Computed values

compound & system & theory & remark & electronic reaction energy [eV] & reaction free energy with each gas at 1 bar (200 °C) [eV] & reaction free energy with each gas at 1 bar (300 °C) [eV] & reaction free energy with each gas at 1 bar (400 °C) [eV] \\
\hline
reaction 2 Ni(dmap)2(g) + SiH2I2(g) → Ni2Si(s) + 2 Hdmap(g) + 2 CH3N(CH3)CH2C(CH3)O(g) + H2(g) + I2(g) & Hdmap: 1-dimethylamino-2-propanol, dmap: 1-dimethylamino-2-propoxide & RPBE//rev-vdW-DF2 & this method missed its lab check, putting depositions too far uphill & -1.40 & -4.43 & -5.02 & -5.60 \\